DFT results

| Crystal | Case | Theory | Remark | Onset of the O K-edge absorption (where the cross-section reaches 0.25 Mb) [eV] | Centroid of the O K-edge absorption (over 528 to 548 eV) [eV] | Peak energy of the O K-edge absorption (1st of 2 peaks) [eV] | Peak energy of the O K-edge absorption (2nd of 2 peaks) [eV] |
|---|---|---|---|---|---|---|---|
| reduced-density amorphous InGaZnO₄ (ρ = 4.75 g cm⁻³) | O atom (neighbours Ga at 1.95 Å (which has 4 O), In at 2.15 Å (5 O), In at 2.16 Å (5 O), In at 2.62 Å (6 O)), non-defective cell, melt-quench realization 5, spectrum broadened by 1 eV, photon energies calibrated using the experimental ZnO peak | LAK with a full core hole on r2SCAN geometries | such values missed their lab check; a learned potential made the glass | 531.90 | 538.32 | 533.5 | 539.2 |
| In-Zn-O in the amorphous phase (In:Zn at. ratio 5:1) | O atom (neighbours Zn at 2.06 Å (which has 4 O), In at 2.17 Å (5 O), In at 2.22 Å (6 O), In at 2.33 Å (5 O); 2.49 Å from the defect) at an O vacancy (charge 0; the missing O was bonded to 3 In and 1 Zn; nearest metals In at 2.1 Å, Zn at 2.1 Å, In at 2.1 Å, In at 2.4 Å and In at 3.8 Å), spectral broadening 1 eV, measured ZnO peak used as the energy calibration standard | r2SCAN with half a core hole | such values missed their lab check; a learned potential made the glass; it may ionize in a larger cell | 531.09 | 537.75 | 533.2 | 538.0 |